DFT results

| crystal | symmetry | case | method | conduction band minimum below the vacuum level [eV] |
|---|---|---|---|---|
| Zn2SeTe(11-20) surface | P3m1 | 8.3 Å film | HSE06@PBE | 3.23 |
| SnPbGe2(11-20) surface | P3m1 | 4.5 Å film | PBE+D3(BJ) | 4.21 |